Simulation summary

GaBe2CuS4 in I-42m | r²SCAN | bulk modulus: 92 GPa